Relaxed structures from a DFT study of these cases:
- HfCl4 adsorbed on a full inhibitor layer of (dimethylamino)trimethylsilane (bound by SiMe3(NMe2) + H* → SiC3H9* + C2H7N; 3.1 per nm²) on hydroxylated monoclinic HfO2(-111), with 2.3 terminal OH and 2.3 bridging OH per nm²
- the reaction O-[C3H9Si]* + HfCl4 → O-HfCl3* + [C3H9Si]Cl at a full inhibitor layer of (dimethylamino)trimethylsilane (bound by SiMe3(NMe2) + H* → SiC3H9* + C2H7N; 3.1 per nm²) on hydroxylated monoclinic HfO2(-111), with 2.3 terminal OH and 2.3 bridging OH per nm²
- the reaction O-H* + HfCl4 → O-HfCl3* + HCl at a full inhibitor layer of (dimethylamino)trimethylsilane (bound by SiMe3(NMe2) + H* → SiC3H9* + C2H7N; 3.1 per nm²) on hydroxylated monoclinic HfO2(-111), with 2.3 terminal OH and 2.3 bridging OH per nm²
- HfCl4 adsorbed on a full inhibitor layer of (dimethylamino)trimethylsilane (bound by SiMe3(NMe2) + H* → SiC3H9* + C2H7N; 3.1 per nm²), less one molecule per cell, on hydroxylated monoclinic HfO2(-111), with 2.3 terminal OH and 2.3 bridging OH per nm²
- the reaction O-H* + HfCl4 → O-HfCl3* + HCl at a full inhibitor layer of (dimethylamino)trimethylsilane (bound by SiMe3(NMe2) + H* → SiC3H9* + C2H7N; 3.1 per nm²), less one molecule per cell, on hydroxylated monoclinic HfO2(-111), with 2.3 terminal OH and 2.3 bridging OH per nm²
- the reaction O-[C3H9Si]* + HfCl4 → O-HfCl3* + [C3H9Si]Cl at a full inhibitor layer of (dimethylamino)trimethylsilane (bound by SiMe3(NMe2) + H* → SiC3H9* + C2H7N; 3.1 per nm²), less one molecule per cell, on hydroxylated monoclinic HfO2(-111), with 2.3 terminal OH and 2.3 bridging OH per nm²

They can include metastable forms and reference structures, such as a clean host or a free molecule. Learned potentials proposed many of the starting structures, and made any amorphous part.

A slab (C9H36Hf36O78Si3), relaxed in r2SCAN+rVV10 with the first 45 atoms held:
162
Lattice="11.8704 0 0 -4.9449 11.0328 0 0 0 27.5" pbc="T T F"
H 5.751 0.775 6.004
H 0.148 4.439 6
H 6.411 8.122 6.001
O 6.536 0.742 6.556
O 0.933 4.409 6.553
O 7.196 8.091 6.554
H 7.313 2.317 6.789
H 1.708 5.995 6.787
H -3.897 9.674 6.787
O 7.827 3.063 7.194
O 2.221 6.74 7.193
O -3.384 10.418 7.194
O 10.59 0.437 7.717
O 4.985 4.115 7.717
O -0.62 7.793 7.717
O 4.18 0.523 7.891
O -1.425 4.201 7.891
O 4.84 7.878 7.891
O 1.743 1.992 8.309
Hf 9.5 2.307 8.263
O 8.008 5.67 8.308
Hf 3.895 5.984 8.263
O 2.403 9.348 8.307
Hf -1.71 9.662 8.263
Hf 6.26 0.164 8.485
O 8.253 0.694 8.528
Hf 3.756 2.563 8.468
Hf 0.655 3.841 8.484
O 2.648 4.372 8.528
Hf -1.849 6.241 8.467
Hf 6.92 7.519 8.484
O -2.957 8.05 8.527
Hf 4.416 9.918 8.467
Hf 0.508 0.409 8.787
Hf 6.774 4.087 8.787
Hf 1.168 7.764 8.787
O 5.817 2.115 9.188
O 0.213 5.793 9.187
O 6.478 9.47 9.187
O -0.555 2.245 9.378
O 5.71 5.923 9.378
O 0.105 9.6 9.378
O 8.502 3.201 9.728
O 2.897 6.879 9.728
O -2.708 10.556 9.728
O 3.7 2.77 10.436
O -1.905 6.447 10.436
O 4.36 10.125 10.436
O 6.614 0.15 10.788
O 1.009 3.827 10.789
O 7.275 7.505 10.788
O 0.205 0.299 10.94
O 6.47 3.977 10.94
O 0.865 7.654 10.94
Hf 5.491 1.978 11.298
Hf -0.114 5.655 11.297
Hf 6.151 9.333 11.297
Hf -0.268 2.278 11.548
Hf 5.998 5.956 11.548
Hf 0.393 9.633 11.547
O 4.223 0.413 11.615
O -1.382 4.091 11.615
O 4.884 7.769 11.615
O 9.627 1.681 11.681
Hf 8.512 3.493 11.75
O 4.021 5.359 11.681
Hf 2.906 7.171 11.75
O -1.584 9.036 11.681
Hf -2.699 10.848 11.75
Hf 8.361 0.118 11.99
Hf 2.756 3.796 11.991
Hf -2.849 7.473 11.99
O 1.772 1.792 12.351
O 8.038 5.47 12.352
O 2.433 9.147 12.351
O 7.237 1.95 12.507
O 1.632 5.628 12.507
O -3.973 9.305 12.507
O 4.55 3.003 12.852
O -1.055 6.681 12.852
O 5.21 10.358 12.851
O -0.267 2.553 13.576
O 5.999 6.23 13.575
O 0.394 9.908 13.575
O 8.797 3.527 13.92
O 3.191 7.205 13.92
O -2.414 10.883 13.92
O 2.416 3.654 14.09
O -3.189 7.332 14.09
O 3.076 11.009 14.09
Hf 1.47 1.678 14.499
Hf 7.735 5.355 14.499
Hf 2.13 9.033 14.499
O 5.601 1.386 14.751
Hf 7.597 1.924 14.807
Hf 4.496 3.209 14.816
O -0.004 5.063 14.751
Hf 1.992 5.601 14.807
Hf -1.109 6.886 14.816
O 6.261 8.741 14.751
Hf -3.614 9.279 14.807
Hf 5.156 10.564 14.815
O 0.249 0.09 15.022
Hf -1.266 3.472 15.04
O 6.514 3.768 15.021
Hf 4.999 7.15 15.039
O 0.909 7.445 15.022
Hf -0.606 10.828 15.039
O 9.692 1.562 15.33
O 4.087 5.24 15.33
O -1.518 8.918 15.33
O 3.258 1.661 15.555
O -2.347 5.339 15.555
O 3.918 9.016 15.555
O 0.424 2.704 16.112
O 6.688 6.382 16.112
O 1.083 10.06 16.112
H 0.938 3.451 16.495
H 7.203 7.129 16.495
H 1.598 10.806 16.495
O 7.41 1.383 16.745
O 1.805 5.059 16.745
O -3.801 8.737 16.745
H 10.426 0.248 17.607
H 4.829 3.935 17.605
H -0.776 7.62 17.609
H 2.416 0.242 17.719
H 10.243 2.995 17.71
H 8.705 3.914 17.697
H 4.629 6.682 17.707
H 3.087 7.594 17.708
H -0.985 10.367 17.711
H 3.499 2.784 17.916
H -2.105 6.465 17.913
H 4.147 10.137 17.924
Si 8.311 1.474 18.111
Si 2.706 5.149 18.111
Si -2.903 8.827 18.113
C 9.538 0.058 18.223
C 9.255 3.099 18.178
C 3.941 3.738 18.219
C 3.644 6.779 18.181
C -1.665 7.419 18.22
C -1.97 10.459 18.188
H 9.45 3.415 19.207
H 4.297 3.617 19.246
H 3.843 7.089 19.211
H -1.312 7.295 19.248
H -1.769 10.765 19.219
H 4.951 10.972 19.25
H 6.545 0.45 19.507
H 6.417 2.207 19.515
H 0.954 4.106 19.509
C 1.521 5.04 19.55
H 0.802 5.862 19.511
H 7.216 7.776 19.506
C 7.78 8.712 19.549
H 7.057 9.531 19.509
C 7.125 1.376 19.55
H 7.637 1.406 20.515
H 2.032 5.081 20.514
H -3.582 8.754 20.515

A slab (C9H36Hf36O78Si3), relaxed in r2SCAN+rVV10 with the first 45 atoms held:
162
Lattice="11.8704 0 0 -4.9449 11.0328 0 0 0 27.5" pbc="T T F"
H 5.751 0.775 6.004
H 0.148 4.439 6
H 6.411 8.122 6.001
O 6.536 0.742 6.556
O 0.933 4.409 6.553
O 7.196 8.091 6.554
H 7.313 2.317 6.789
H 1.708 5.995 6.787
H -3.897 9.674 6.787
O 7.827 3.063 7.194
O 2.221 6.74 7.193
O -3.384 10.418 7.194
O 10.59 0.437 7.717
O 4.985 4.115 7.717
O -0.62 7.793 7.717
O 4.18 0.523 7.891
O -1.425 4.201 7.891
O 4.84 7.878 7.891
O 1.743 1.992 8.309
Hf 9.5 2.307 8.263
O 8.008 5.67 8.308
Hf 3.895 5.984 8.263
O 2.403 9.348 8.307
Hf -1.71 9.662 8.263
Hf 6.26 0.164 8.485
O 8.253 0.694 8.528
Hf 3.756 2.563 8.468
Hf 0.655 3.841 8.484
O 2.648 4.372 8.528
Hf -1.849 6.241 8.467
Hf 6.92 7.519 8.484
O -2.957 8.05 8.527
Hf 4.416 9.918 8.467
Hf 0.508 0.409 8.787
Hf 6.774 4.087 8.787
Hf 1.168 7.764 8.787
O 5.817 2.115 9.188
O 0.213 5.793 9.187
O 6.478 9.47 9.187
O -0.555 2.245 9.378
O 5.71 5.923 9.378
O 0.105 9.6 9.378
O 8.502 3.201 9.728
O 2.897 6.879 9.728
O -2.708 10.556 9.728
O 3.698 2.768 10.436
O -1.906 6.446 10.436
O 4.359 10.122 10.435
O 6.614 0.148 10.788
O 1.008 3.826 10.789
O 7.274 7.503 10.79
O 0.206 0.3 10.94
O 6.471 3.976 10.939
O 0.866 7.654 10.94
Hf 5.49 1.978 11.299
Hf -0.115 5.656 11.301
Hf 6.151 9.333 11.3
Hf -0.266 2.277 11.549
Hf 5.999 5.954 11.546
Hf 0.394 9.632 11.548
O 4.226 0.413 11.621
O -1.379 4.09 11.622
O 4.887 7.768 11.622
O 9.628 1.682 11.677
Hf 8.513 3.492 11.748
O 4.021 5.36 11.674
Hf 2.907 7.17 11.748
O -1.582 9.037 11.678
Hf -2.697 10.849 11.748
Hf 8.362 0.118 11.989
Hf 2.755 3.798 11.99
Hf -2.847 7.473 11.991
O 1.776 1.793 12.354
O 8.042 5.468 12.353
O 2.437 9.147 12.353
O 7.24 1.95 12.502
O 1.634 5.629 12.504
O -3.969 9.307 12.503
O 4.548 3.014 12.846
O 5.208 10.368 12.847
O -1.058 6.686 12.852
O -0.267 2.534 13.58
O 5.996 6.204 13.575
O 0.395 9.889 13.576
O 8.799 3.522 13.922
O 3.197 7.204 13.921
O -2.408 10.885 13.921
O 2.414 3.65 14.098
O -3.191 7.326 14.095
O 3.076 11.002 14.095
Hf 1.477 1.674 14.501
Hf 7.738 5.349 14.499
Hf 2.137 9.028 14.5
O 5.59 1.377 14.704
O -0.016 5.054 14.724
O 6.249 8.731 14.701
Hf 7.595 1.917 14.804
Hf 4.497 3.208 14.813
Hf 1.992 5.6 14.81
Hf -1.111 6.884 14.822
Hf -3.613 9.275 14.799
Hf 5.156 10.56 14.815
O 0.251 0.086 15.005
Hf -1.265 3.464 15.036
O 6.514 3.763 15.013
Hf 5.005 7.142 15.028
O 0.909 7.445 14.994
Hf -0.601 10.822 15.03
O 9.685 1.551 15.349
O -1.528 8.915 15.347
O 4.079 5.231 15.353
O 3.265 1.66 15.578
O -2.349 5.333 15.568
O 3.923 9.01 15.579
O 0.42 2.699 16.12
O 6.684 6.383 16.113
O 1.077 10.056 16.116
H 0.941 3.421 16.528
H 7.205 7.115 16.509
H 1.595 10.785 16.522
O 7.325 1.459 16.737
O 1.729 5.187 16.75
O -3.888 8.811 16.731
H -0.169 7.67 17.417
H 11.303 0.356 17.547
H 8.932 4.032 17.626
H 2.426 0.427 17.732
H 5.92 4.061 17.718
H -1.027 6.13 17.755
H 2.778 7.96 17.796
H 9.853 2.559 18.047
H 5.423 9.927 17.973
C -0.228 6.804 18.088
Si 7.42 2.149 18.218
Si 1.425 5.914 18.182
Si -4.005 9.523 18.197
C 6.291 10.543 18.241
H 4.998 2.669 18.333
C 8.987 3.176 18.311
H -1.596 10.05 18.306
C -2.515 10.629 18.447
C 5.922 3.247 18.452
H 3.759 6.659 18.503
C 2.781 7.152 18.535
H -0.535 7.192 19.063
H 6.091 10.958 19.233
H 9.162 3.586 19.309
H 0.596 3.847 19.262
H 6.944 7.524 19.325
H 2.464 0.037 19.447
H 6.568 0.148 19.393
H 8.333 0.156 19.357
H 5.892 3.705 19.444
H -3.166 7.56 19.436
C 7.45 0.787 19.491
C 1.363 4.592 19.496
H 2.675 7.616 19.519
C 7.805 8.179 19.489
H 2.322 4.072 19.558
H 7.467 1.177 20.512
H 1.138 5.001 20.484
H 7.729 8.58 20.502

A slab (C9H36Hf36O78Si3), relaxed in r2SCAN+rVV10 with the first 45 atoms held:
162
Lattice="11.8704 0 0 -4.9449 11.0328 0 0 0 27.5" pbc="T T F"
H 5.751 0.775 6.004
H 0.148 4.439 6
H 6.411 8.122 6.001
O 6.536 0.742 6.556
O 0.933 4.409 6.553
O 7.196 8.091 6.554
H 7.313 2.317 6.789
H 1.708 5.995 6.787
H -3.897 9.674 6.787
O 7.827 3.063 7.194
O 2.221 6.74 7.193
O -3.384 10.418 7.194
O 10.59 0.437 7.717
O 4.985 4.115 7.717
O -0.62 7.793 7.717
O 4.18 0.523 7.891
O -1.425 4.201 7.891
O 4.84 7.878 7.891
O 1.743 1.992 8.309
Hf 9.5 2.307 8.263
O 8.008 5.67 8.308
Hf 3.895 5.984 8.263
O 2.403 9.348 8.307
Hf -1.71 9.662 8.263
Hf 6.26 0.164 8.485
O 8.253 0.694 8.528
Hf 3.756 2.563 8.468
Hf 0.655 3.841 8.484
O 2.648 4.372 8.528
Hf -1.849 6.241 8.467
Hf 6.92 7.519 8.484
O -2.957 8.05 8.527
Hf 4.416 9.918 8.467
Hf 0.508 0.409 8.787
Hf 6.774 4.087 8.787
Hf 1.168 7.764 8.787
O 5.817 2.115 9.188
O 0.213 5.793 9.187
O 6.478 9.47 9.187
O -0.555 2.245 9.378
O 5.71 5.923 9.378
O 0.105 9.6 9.378
O 8.502 3.201 9.728
O 2.897 6.879 9.728
O -2.708 10.556 9.728
O 3.698 2.768 10.436
O -1.906 6.446 10.436
O 4.359 10.122 10.435
O 6.614 0.147 10.788
O 1.008 3.825 10.789
O 7.274 7.503 10.79
O 0.207 0.3 10.94
O 6.471 3.977 10.939
O 0.866 7.654 10.939
Hf 5.49 1.978 11.299
Hf -0.115 5.656 11.301
Hf 6.151 9.333 11.3
Hf -0.266 2.277 11.549
Hf 5.999 5.954 11.546
Hf 0.394 9.631 11.548
O 4.226 0.413 11.621
O -1.379 4.09 11.623
O 4.887 7.768 11.622
O 9.628 1.681 11.677
Hf 8.513 3.492 11.748
O 4.021 5.359 11.674
Hf 2.907 7.17 11.748
O -1.582 9.037 11.678
Hf -2.697 10.849 11.748
Hf 8.362 0.118 11.989
Hf 2.755 3.798 11.989
Hf -2.847 7.473 11.99
O 1.776 1.793 12.355
O 8.042 5.468 12.354
O 2.437 9.146 12.353
O 7.24 1.95 12.502
O 1.634 5.629 12.504
O -3.969 9.307 12.503
O 4.548 3.014 12.847
O 5.208 10.368 12.847
O -1.058 6.686 12.851
O -0.267 2.534 13.58
O 5.995 6.204 13.575
O 0.394 9.889 13.576
O 8.799 3.522 13.922
O 3.197 7.203 13.921
O -2.408 10.885 13.921
O 2.415 3.65 14.097
O -3.191 7.326 14.095
O 3.076 11.002 14.095
Hf 1.477 1.674 14.501
Hf 7.738 5.348 14.5
Hf 2.137 9.028 14.5
O 5.59 1.377 14.704
O -0.016 5.054 14.721
O 6.249 8.731 14.702
Hf 7.595 1.917 14.804
Hf 4.497 3.208 14.813
Hf 1.992 5.599 14.809
Hf -1.111 6.884 14.821
Hf -3.613 9.275 14.8
Hf 5.156 10.56 14.815
O 0.251 0.086 15.004
Hf -1.265 3.464 15.036
O 6.515 3.763 15.013
Hf 5.004 7.142 15.028
O 0.909 7.444 14.994
Hf -0.601 10.822 15.03
O 9.685 1.551 15.349
O -1.528 8.914 15.347
O 4.079 5.232 15.354
O 3.265 1.66 15.577
O -2.348 5.333 15.569
O 3.923 9.009 15.578
O 0.42 2.699 16.12
O 6.684 6.382 16.113
O 1.077 10.056 16.116
H 0.94 3.422 16.528
H 7.205 7.114 16.51
H 1.596 10.785 16.521
O 7.327 1.455 16.737
O 1.727 5.183 16.749
O -3.886 8.811 16.732
H -0.144 7.682 17.418
H 11.298 0.355 17.538
H 8.922 4.033 17.626
H 2.419 0.439 17.728
H 5.913 4.057 17.714
H -1.012 6.151 17.766
H 2.804 7.953 17.79
H 9.845 2.562 18.049
H 5.423 9.925 17.969
C -0.207 6.82 18.093
Si 7.413 2.148 18.217
Si 1.438 5.916 18.181
Si -4.005 9.53 18.196
C 6.288 10.545 18.235
H 4.99 2.658 18.312
C 8.978 3.179 18.312
H -1.598 10.059 18.287
C 5.91 3.24 18.443
C -2.516 10.638 18.439
H 3.782 6.635 18.47
C 2.811 7.139 18.522
H -0.508 7.214 19.068
H 6.086 10.963 19.225
H 9.152 3.59 19.31
H 0.593 3.862 19.273
H 6.957 7.527 19.328
H 2.473 0.042 19.44
H 6.563 0.148 19.396
H 8.327 0.156 19.357
H 5.868 3.692 19.438
C 7.445 0.787 19.492
C 1.371 4.597 19.499
H -3.155 7.583 19.453
H 2.728 7.596 19.512
C 7.809 8.192 19.494
H 2.324 4.064 19.553
H 7.463 1.178 20.512
H 1.16 5.011 20.487
H 7.72 8.6 20.503

A slab (C9Cl3H35Hf37O78Si3), relaxed in r2SCAN+rVV10 with the first 45 atoms held:
165
Lattice="11.8704 0 0 -4.9449 11.0328 0 0 0 30" pbc="T T F"
H 5.751 0.775 6.004
H 0.148 4.439 6
H 6.411 8.122 6.001
O 6.536 0.742 6.556
O 0.933 4.409 6.553
O 7.196 8.091 6.554
H 7.313 2.317 6.789
H 1.708 5.995 6.787
H -3.897 9.674 6.787
O 7.827 3.063 7.194
O 2.221 6.74 7.193
O -3.384 10.418 7.194
O 10.59 0.437 7.717
O 4.985 4.115 7.717
O -0.62 7.793 7.717
O 4.18 0.523 7.891
O -1.425 4.201 7.891
O 4.84 7.878 7.891
O 1.743 1.992 8.309
Hf 9.5 2.307 8.263
O 8.008 5.67 8.308
Hf 3.895 5.984 8.263
O 2.403 9.348 8.307
Hf -1.71 9.662 8.263
Hf 6.26 0.164 8.485
O 8.253 0.694 8.528
Hf 3.756 2.563 8.468
Hf 0.655 3.841 8.484
O 2.648 4.372 8.528
Hf -1.849 6.241 8.467
Hf 6.92 7.519 8.484
O -2.957 8.05 8.527
Hf 4.416 9.918 8.467
Hf 0.508 0.409 8.787
Hf 6.774 4.087 8.787
Hf 1.168 7.764 8.787
O 5.817 2.115 9.188
O 0.213 5.793 9.187
O 6.478 9.47 9.187
O -0.555 2.245 9.378
O 5.71 5.923 9.378
O 0.105 9.6 9.378
O 8.502 3.201 9.729
O 2.897 6.879 9.728
O -2.708 10.556 9.728
O 3.705 2.797 10.445
O -1.892 6.467 10.429
O 4.362 10.133 10.426
O 6.616 0.145 10.786
O 1.022 3.832 10.792
O 7.276 7.503 10.78
O 0.207 0.308 10.946
O 6.472 3.98 10.945
O 0.868 7.65 10.945
Hf 5.483 1.983 11.307
Hf -0.104 5.653 11.295
Hf 6.153 9.327 11.288
Hf -0.264 2.295 11.534
Hf 0.394 9.634 11.544
O 4.219 0.414 11.58
O -1.396 4.094 11.575
Hf 6 5.964 11.557
O 4.882 7.762 11.602
O 9.635 1.681 11.712
Hf 8.504 3.49 11.746
O 4.03 5.35 11.68
O -1.573 9.032 11.683
Hf -2.698 10.843 11.746
Hf 2.911 7.149 11.758
Hf 8.357 0.123 11.976
Hf 2.773 3.807 12.026
Hf -2.844 7.48 11.981
O 1.789 1.81 12.349
O 8.056 5.485 12.318
O 2.445 9.129 12.352
O 7.224 1.954 12.506
O 1.638 5.62 12.519
O -3.976 9.296 12.487
O 5.165 10.286 12.835
O 4.564 2.985 12.899
O -1.069 6.632 12.853
O -0.232 2.695 13.542
O 5.998 6.241 13.585
O 0.408 9.959 13.563
O 8.718 3.528 13.936
O -2.362 10.846 13.875
O 3.268 7.14 13.976
O 8.026 0.014 14.071
O -3.177 7.354 14.101
O 2.477 3.699 14.18
Hf 1.465 1.675 14.44
Hf 7.783 5.424 14.445
Hf 2.15 9.04 14.466
O 0.199 0.154 14.658
O 5.622 1.39 14.818
Hf -1.083 6.883 14.813
Hf -3.566 9.358 14.817
Hf 5.155 10.61 14.779
Hf 7.62 1.902 14.858
Hf 4.444 3.088 14.905
O 0.062 5.078 14.885
Hf 2.016 5.646 14.914
O 0.915 7.473 14.873
O 6.326 8.801 14.907
Hf -1.259 3.493 15.033
Hf 5.053 7.272 15.108
Hf -0.597 10.771 15.077
O 9.727 1.587 15.284
O -1.478 8.868 15.323
O 6.563 3.796 15.413
O 3.216 1.553 15.5
O 4.281 5.152 15.534
O -2.318 5.314 15.493
O 3.926 9.068 15.477
O 6.805 6.327 16.009
O 0.419 2.629 16.077
O 1.141 10.023 16.077
H 1.651 10.747 16.507
H 0.937 3.185 16.674
O -3.534 9.907 16.7
O 7.535 1.27 16.759
O 1.891 5.667 16.869
Hf 5.829 4.973 17.055
H -0.817 7.35 17.294
H 5.538 10.835 17.387
H 9.22 3.582 17.495
H -1.259 5.625 17.531
H 4.08 0.185 17.735
H 10.632 2.488 17.72
Cl 4.502 2.991 17.7
Cl 4.67 7.075 17.741
H 4.114 9.854 17.827
C -0.685 6.46 17.931
H -0.648 9.452 17.914
Si 8.521 1.252 18.082
C 9.644 2.766 18.095
C 4.672 10.76 18.063
H 1.894 8.478 18.206
Si -3.057 10.173 18.243
H 1.722 1.591 18.272
Si 1.132 6.12 18.257
C -1.187 10.321 18.289
H 0.182 0.896 18.799
C 1.265 0.789 18.858
H -1.167 6.74 18.873
H -3.333 7.804 18.902
Cl 7.203 4.866 18.983
C 1.763 7.721 18.984
H 9.773 3.19 19.093
H 0.777 3.813 19.121
H 5.113 10.614 19.054
H 7.103 8.738 19.284
C -3.674 8.766 19.292
H -0.839 10.508 19.31
C 1.282 4.717 19.474
H 2.702 7.62 19.526
H 6.848 0.232 19.562
C 7.44 1.152 19.591
H 6.75 1.996 19.64
H 2.33 4.461 19.643
H 1.009 8.097 19.682
H 1.563 0.942 19.9
H -3.349 8.847 20.332
H 0.839 4.98 20.438
H 8.031 1.14 20.509

A slab (C9Cl4H36Hf37O78Si3), relaxed in r2SCAN+rVV10 with the first 45 atoms held:
167
Lattice="11.8704 0 0 -4.9449 11.0328 0 0 0 30" pbc="T T F"
H 5.751 0.775 6.004
H 0.148 4.439 6
H 6.411 8.122 6.001
O 6.536 0.742 6.556
O 0.933 4.409 6.553
O 7.196 8.091 6.554
H 7.313 2.317 6.789
H 1.708 5.995 6.787
H -3.897 9.674 6.787
O 7.827 3.063 7.194
O 2.221 6.74 7.193
O -3.384 10.418 7.194
O 10.59 0.437 7.717
O 4.985 4.115 7.717
O -0.62 7.793 7.717
O 4.18 0.523 7.891
O -1.425 4.201 7.891
O 4.84 7.878 7.891
O 1.743 1.992 8.309
Hf 9.5 2.307 8.263
O 8.008 5.67 8.308
Hf 3.895 5.984 8.263
O 2.403 9.348 8.307
Hf -1.71 9.662 8.263
Hf 6.26 0.164 8.485
O 8.253 0.694 8.528
Hf 3.756 2.563 8.468
Hf 0.655 3.841 8.484
O 2.648 4.372 8.528
Hf -1.849 6.241 8.467
Hf 6.92 7.519 8.484
O -2.957 8.05 8.527
Hf 4.416 9.918 8.467
Hf 0.508 0.409 8.787
Hf 6.774 4.087 8.787
Hf 1.168 7.764 8.787
O 5.817 2.115 9.188
O 0.213 5.793 9.187
O 6.478 9.47 9.187
O -0.555 2.245 9.378
O 5.71 5.923 9.378
O 0.105 9.6 9.378
O 8.502 3.201 9.729
O 2.897 6.879 9.728
O -2.708 10.556 9.728
O 3.704 2.794 10.435
O -1.899 6.47 10.438
O 4.368 10.129 10.426
O 6.617 0.14 10.785
O 1.023 3.844 10.789
O 7.278 7.508 10.796
O 0.208 0.305 10.948
O 6.47 3.99 10.942
O 0.863 7.646 10.945
Hf 5.486 1.98 11.296
Hf -0.115 5.661 11.296
Hf 6.159 9.329 11.289
Hf -0.26 2.297 11.537
O -1.394 4.096 11.549
Hf 0.385 9.633 11.55
O 4.22 0.411 11.566
Hf 5.995 5.971 11.571
O 4.879 7.761 11.586
O 9.647 1.675 11.72
Hf 8.51 3.501 11.74
O 4.029 5.357 11.706
O -1.586 9.034 11.688
Hf -2.697 10.855 11.746
Hf 2.911 7.16 11.759
Hf 8.362 0.115 11.965
Hf 2.77 3.798 12.009
Hf -2.848 7.48 12.011
O 1.794 1.818 12.344
O 8.023 5.488 12.347
O 2.431 9.13 12.346
O 7.238 1.956 12.484
O 1.624 5.628 12.545
O -3.978 9.304 12.518
O 5.162 10.25 12.844
O 4.545 2.969 12.857
O -1.073 6.637 12.876
O -0.195 2.734 13.532
O 5.995 6.312 13.63
O 0.382 9.928 13.572
O 8.82 3.539 13.876
O -2.343 10.887 13.869
O 8.021 0.01 14.043
O 3.249 7.159 13.965
O -3.19 7.37 14.127
O 2.501 3.715 14.15
Hf 1.491 1.704 14.463
Hf 7.746 5.36 14.467
Hf 2.128 9.045 14.468
O 0.191 0.183 14.572
O 5.606 1.362 14.755
Hf 7.609 1.927 14.765
Hf 1.974 5.637 14.831
Hf -1.121 6.892 14.844
Hf -3.557 9.399 14.794
Hf 5.158 10.634 14.779
Hf 4.542 3.131 14.856
O 6.529 3.756 14.913
O 0.03 5.096 14.886
Hf -1.262 3.495 15.01
O 0.917 7.461 14.97
Hf 5.052 7.277 15.141
O 6.353 8.84 15.083
Hf -0.613 10.797 15.09
O 9.707 1.604 15.273
O -1.496 8.873 15.331
O 3.922 9.082 15.444
O 3.252 1.617 15.52
O -2.36 5.309 15.528
O 4.131 5.282 15.605
O 0.38 2.63 16.087
O 6.745 6.289 16.096
O 1.13 10.042 16.079
H 1.645 10.797 16.456
O -3.375 10.201 16.611
O 7.45 1.297 16.678
H 0.856 3.237 16.676
O 1.897 5.226 16.882
H 7.164 6.644 16.884
H -0.154 6.506 17.334
H 10.579 0.557 17.4
Cl 4.868 3.09 17.574
Hf 3.622 5.179 17.638
H 4.477 10.228 17.598
H -1.845 6.026 17.667
H 4.241 0.351 17.842
H 9.731 3.367 17.75
Cl 4.507 7.444 17.79
H -1.364 7.737 17.824
C 9.755 0.158 18.002
C -1.04 6.703 17.954
H -0.594 9.623 18.039
Si 8.297 1.341 18.084
H 8.057 3.801 18.155
Si -2.995 10.506 18.17
H 2.044 1.928 18.258
C 8.868 3.1 18.373
C -1.127 10.515 18.368
H 0.382 1.405 18.552
C 1.427 1.168 18.746
H -3.455 8.184 18.955
H 6.974 9.199 19.02
H 5.217 10.984 18.996
C -3.818 9.185 19.204
H 1.877 10.792 19.266
H 9.195 3.264 19.402
H 1.666 7.497 19.425
H -0.864 10.69 19.416
C 7.186 0.771 19.467
H 6.317 1.422 19.583
Cl 0.079 4.362 19.719
Si -0.515 6.356 19.713
H 1.599 1.263 19.822
Cl 3.498 5.026 20.013
C 0.893 7.464 20.195
H 0.513 8.481 20.332
H -3.667 9.336 20.276
H 7.721 0.747 20.42
H 9.091 5.885 20.599
C -1.92 6.475 20.922
H 1.364 7.144 21.125
H -2.246 7.509 21.05
H -1.602 6.098 21.896
